When a (100)-oriented surface of V$_{2}$PtSi$_{2}$ (P4/mbm, no. 127) (film thickness 12.4 Å) is calculated with r2SCAN meta-GGA (remark: doubtful), the mean distance to the nearest neighbour is 2.417 Å, the distance between the film's outermost nuclei is 11.37 Å and the shortest distance between two atoms is 2.302 Å.

We ran DFT (PBEsol) on a neutral scandium-on-yttrium antisite (ScY) in YSc$_{4}$ (C2/m, no. 12) (30-atom supercell, Y-rich conditions) and found that its formation energy is -0.1 eV.

When a (111)-oriented surface of Sc$_{2}$Ir$_{6}$B (Fm-3m, no. 225) (film thickness 4.6 Å) is calculated with DFT (PBEsol), the density of states within about 0.2 eV of the Fermi level is 0.671 states/eV per atom.

When a scandium atom occupying a titanium lattice site (ScTi) (site 2 of 2) in Ti$_{4}$SnC$_{2}$P (P-6m2, no. 187) (substitution level 1/16) is calculated with r2SCAN meta-GGA, the lattice constant a is 3.191 Å, the lattice constant c is 12.64 Å, the mean distance from the doped site to its 3 nearest neighbours is 2.247 Å and the change in volume per atom is 1.322 %.

When Co2Pt2Ni5 (C2/m) is calculated with EAM (force field), the bulk modulus is 198 GPa.

We ran evGW0@r2SCAN on a platinum atom occupying a calcium lattice site (PtCa) in brownmillerite dicalcium aluminate (substitution level 1/8) and found that its calculated widest gap near the Fermi level is 4.768 eV and its calculated gap between filled and empty levels is 4.768 eV.

When a neutral rhodium-on-niobium antisite (RhNb) in Nb$_{6}$MnRh (Pm-3, no. 200) (32-atom supercell, elemental reference states) is calculated with OFR2 (remark: doubtful: it includes the strain energy of another functional's geometry), the formation energy is -0.7 eV.

We ran HSEsol on neutral interstitial nitrogen (N$_\text{i}$) in Ca$_{3}$NTe (Pm-3m, no. 221) (40 atoms per supercell) and found that its density of states within about 0.4 eV of the Fermi level is 0.231 states/eV per atom.